According to PBEsol, at the ground state's structure, Ba1 O4 Si1 Sr1 (space group Pnma) has a predicted Ce³⁺ 5d level position below the host CBM of 1.16 eV.

According to r²SCAN+U, at the ground state's structure, pyrochlore lanthanum hafnium oxide has a predicted Ce³⁺ 5d level position below the host CBM of 0.60 eV.